Computed values

With PET-MAD-S 1.6 (machine-learned potential), we obtain for AuBr<sub>2</sub>Cl<sub>4</sub>Fr<sub>2</sub>Sc (I4/mmm, No. 139) a cell volume per atom of 32.5 Å³/atom.
With DFT-HSE06, we obtain for BaTe<sub>3</sub> (C2/m, No. 12) a cell volume per atom of 37.5 Å³/atom.